Computed values

La3Sc2AlO9 (C2/c) / SCAN / cell volume per atom: 12.4 Å^3/atom
Bi<sub>3</sub>Sr<sub>2</sub>BaLi<sub>3</sub> (P6<sub>3</sub>/mcm, No. 193) / r2SCAN+rVV10 / cell volume per atom: 30.5 Å^3/atom
In3AlBi4 (P-42m) / r2SCAN+rVV10 / elastic shear modulus: 14 GPa / elastic modulus (E): 36 GPa
Rh<sub>3</sub>CoO<sub>6</sub> (P-3m1, No. 164) / r2SCAN+U / cell volume per atom: 11.0 Å^3/atom
GaCu (P2/m, No. 10) / the learned potential PET-MAD, at its own relaxed structure and not DFT's / equilibrium volume predicted by a machine-learned interatomic potential: 13.47 Å^3/atom / E<sub>f</sub> (MLIP energies, MLIP-relaxed geometries): -0.020 eV atom⁻¹ / energy relative to competing phases from a machine-learning potential at its own optimized geometries: 98 meV atom⁻¹
GaZnFe (P-3m1, No. 164) / DFT (r2SCAN) / largest local moment: 2.69 Bohr magnetons / magnetisation μ<sub>0M</sub>: 0.00 T / spin polarization ratio at the Fermi energy (absolute value): 0.00 % / lowest energy among non-FM spin configurations, referenced to FM: -130 meV per magnetic atom
FeLiAsO<sub>4</sub> (Pc, No. 7) / r2SCAN+U / bulk modulus B<sub>0</sub>: 52 GPa
BiCu<sub>2</sub>Pd (Pmmn, No. 59) / r2SCAN+rVV10 / magnetic moment per atom: 0.00 μB/atom
Hf<sub>2</sub>GeO<sub>6</sub> (P321, No. 150) / r2SCAN+U / density ρ: 8.59 g/cm³
CaBaSi (P4/nmm, No. 129) / r2SCAN+rVV10 / density ρ: 3.42 g/cm³ / crystal binding energy relative to isolated atoms: 3.64 eV atom⁻¹
Be<sub>2</sub>CON<sub>2</sub> (Cmc2<sub>1</sub>, No. 36) / r2SCAN+rVV10 / density ρ: 3.24 g/cm³ / decomposition energy ΔE<sub>d</sub> (compound minus competing phases): 135 meV atom⁻¹ / crystal binding energy relative to isolated atoms: 5.96 eV atom⁻¹
Cr7Ge (P-4m2) / DFT-PBEsol / enthalpy of formation: 0.01 eV atom⁻¹